Computed values

Formula, Space group, Method, Elastic stiffness constant C44 [GPa], Elastic stiffness constant C55 [GPa], Elastic stiffness constant C66 [GPa]
As4La3Zr, #65, r2SCAN+rVV10, 35.6, 85.2, 36.5